DFT results

1. PbGeMoO₆ in P312, no. 149: r²SCAN (remark: doubtful) effective mass of electrons 1.01 m_e
2. ordered SrHf₀.₅Ti₀.₅O₃ in Fm3̄m, no. 225, (001) biaxial strain, ε = +1%: PBEsol volume 13 A^3/atom
3. ordered W₀.₇₅Mo₀.₂₅TiSi₂ in Pm, no. 6, (010) biaxial strain, ε = +1.6%: PBEsol mean density of states in a window of roughly ±0.4 eV centred on E_F 0.647 states/eV per atom, strain energy E_s 6.758 meV/atom, mean in-plane stress (negative in compression) 4.320 GPa
4. TiWO₄ in Cmmm, no. 65, under uniaxial strain of +1% in the [001] direction, other dimensions fixed: PBE calculated band gap 0.0 eV